Al(N(CH3)2)2(acac)* → Al(N(CH3)2)(acac)* + N(CH3)2* on the Al/Ru-terminated RuAl(110) surface, acac: acetylacetonate
functional: harmonic transition-state theory on RPBE//rev-vdW-DF2
remark: the reactant is unbound in this method, so this means little
log10 of the forward rate constant in s⁻¹ (200 °C): 4.4
log10 of the forward rate constant in s⁻¹ (300 °C): 6.0
log10 of the forward rate constant in s⁻¹ (400 °C): 7.1